{"formula": "orthorhombic Nb2TaTiSi2", "sg": "Immm, no. 71", "xc": "LDA", "remark": "doubtful: it includes the strain energy of another functional's geometry", "ΔE_mix vs. I4/mmm NbTiSi and I4/mmm NbTaSi [meV per atom]": -11.65}